Within r2SCAN, amorphous zinc tungsten gallium oxide (Zn₀.₆₂W₀.₂Ga₀.₁₈O₁.₄₉) (remark: a learned potential made the glass) is found to have a static dielectric constant of 12.2.